Calculated properties

compound; symmetry; case; method; result
inverse Heusler CoFe2Ge; -; biaxial ε_∥ = +1%, (110) plane; r2SCAN; mean atomic volume 11.8 Å³/atom
AsW; Cmcm; biaxial ε_∥ = +3%, (001) plane; PBEsol; "density of states within about 0.4 eV of the Fermi energy 0.604 states/eV per atom; strain energy E_s 19.96 meV atom⁻¹; mean in-plane normal stress in the tension-positive convention 3.740 GPa"